Calculated properties

| Compound | Symmetry | Functional | Remark | Formation energy [eV/atom] |
|---|---|---|---|---|
| MnCu3O4 | Cmmm, No. 65 | PBEsol | - | -0.79 |
| CrCa2O4 | I4/mmm, No. 139 | r²SCAN+rVV10 | doubtful: it includes the strain energy of another functional's geometry | -2.89 |